Calculated properties

the 180° DW on (100) in tetragonal KNbO3 (both lattice directions normal to the polar axis strained by -1%) was studied in r²SCAN+rVV10 (remark: this method missed its lab check), where its domain wall width (2ξ, tanh profile) equals 2.0 Å.
the 180° DW on (110) in tetragonal PbTiO3 was studied in r²SCAN+rVV10 (remark: this method missed its lab check), where its domain wall width (2ξ, tanh profile) equals 2.7 Å.
the 180° domain wall on (10-10) in R3c LiNbO3 (the X wall) was studied in DFT (r2SCAN), where its domain wall width (2ξ, tanh profile) equals 2.1 Å.
Within r²SCAN+rVV10, the 180° DW on (110) in tetragonal BaTiO3 (both lattice directions normal to the polar axis strained by -1%) (remark: this method missed its lab check) is found to have a domain wall width (2ξ, tanh profile) of 3.1 Å.